Computed values

B2GP-PLYP-D3(BJ)//ωB97X-D3(BJ) run on the gas-phase dissociative electron attachment e⁻ + Zr(MeCp)Me → ZrMe + MeCp⁻ (remark: not checked against measurements; a ground state's spin is unsure; spin-contaminated) finished: thermochemical threshold at 0 K = 3.05 eV